DFT results

r2SCAN meta-GGA gives NdTiTaO$_{6}$ in Pna2$_{1}$ an ε$_{inf}$ of 5.17, a minimum optical phonon frequency at q = 0 of 56 cm⁻¹, a highest phonon frequency at Γ with the non-analytical term correction of 856 cm⁻¹ and an average frequency ω$_{avg}$ of the polar lattice vibrations of 140 cm⁻¹.
r2SCAN meta-GGA predicts that PbLaLuS$_{4}$ in Pnma has an ε$_{inf}$ of 7.28, a minimum optical phonon frequency at q = 0 of 25 cm⁻¹, a highest phonon frequency at Γ with the non-analytical term correction of 308 cm⁻¹ and an average frequency ω$_{avg}$ of the polar lattice vibrations of 48 cm⁻¹.
r2SCAN meta-GGA gives stannite-type Cu$_{2}$ZnSiTe$_{4}$ an ε$_{inf}$ of 11.13.
r2SCAN meta-GGA predicts that Ca$_{2}$H$_{2}$(CN$_{2}$) in P$\bar{3}$m1 has an ε$_{inf}$ of 3.38.
DFT-LDA gives Cs$_{2}$UZrO$_{6}$ in Fm$\bar{3}$m an ε$_{inf}$ of 5.73, a minimum optical phonon frequency at q = 0 of 112 cm⁻¹, a highest phonon frequency at Γ with the non-analytical term correction of 757 cm⁻¹ and an average frequency ω$_{avg}$ of the polar lattice vibrations of 201 cm⁻¹.
r2SCAN meta-GGA gives ordered TlI$_{0.5}$Br$_{0.5}$ in Fm$\bar{3}$m an ε$_{inf}$ of 6.10.
r2SCAN meta-GGA predicts that AlF$_{3}$ in I4$_{1}$32 has an ε$_{inf}$ of 1.62.
r2SCAN meta-GGA gives Tl$_{2}$HfSe$_{3}$ in C2/m an ε$_{inf}$ of 9.94.